Computed values

## GdYFe$_2$O$_6$ (Pmc2$_1$, orthorhombic)
r²SCAN+U results
theoretical bandgap: 2.69 eV

## ordered HgTe$_{0.75}$S$_{0.25}$ (P-4m2, tetragonal)
HSE06 hybrid DFT results
theoretical bandgap: 0.00 eV

## K$_3$Pm$_2$BiSe$_6$ (C2/m, monoclinic)
HSE06 hybrid DFT results
remark: 4f levels left out
theoretical bandgap: 3.15 eV

## RuPS (P2$_1$, monoclinic)
HSE06 hybrid DFT results
theoretical bandgap: 1.79 eV

## Sr$_4$NF$_5$ (Immm, orthorhombic)
r2SCAN meta-GGA results
theoretical bandgap: 1.91 eV

## Gd$_2$(CN$_2$)$_3$ (R-3c, rhombohedral)
HSE06 hybrid DFT results
theoretical bandgap: 5.24 eV

## quadruple perovskite SrCu3Fe4O12 (Im-3)
HSE06 hybrid DFT results
theoretical bandgap: 0.00 eV

## C$_4$H$_{11}$N$_2$O$_6$P (P2$_1$, monoclinic)
HSE06 hybrid DFT results
theoretical bandgap: 6.56 eV